DFT results

## orthorhombic Ga7CuBa2 (space group #21), tin-for-gallium substitution (site 1 of 5), 1 in every 21 substituted
r2SCAN+SOC results
remark: doubtful: it includes the strain energy of another functional's geometry
substitution energy: 0.18 eV

## NaBiZr2O6 (space group R3), Sb substituting for Bi, 1 in 4
DFT (PBEsol) results
substitution energy: 0.15 eV

## cubic Co2Mn (space group #227), chromium-for-manganese substitution, 1 in every 8 substituted
PET-OMat-S (machine-learned potential) results
substitution energy: 0.38 eV

## WC-type niobium mononitride, lutetium-for-niobium substitution, 1 in every 18 substituted
HSE06 hybrid DFT results
remark: doubtful: it includes the strain energy of another functional's geometry
substitution energy: 1.53 eV